Calculated properties

At the r2SCAN+rVV10 level, a Cl atom (bonded to Cl) of intact adsorbed Cl2 on fluorinated (001)-oriented m-HfO₂ slab with 7.6 bridge-bonded F atoms per nm² (0.95 nm⁻² coverage) (remark: one of several forms of this termination; the surface is metastable, as it has a lower form) shows a d_Cl-Cl of 2.02 angstrom and a vertical position with respect to the top non-H surface atom prior to adsorption of 2.5 angstrom.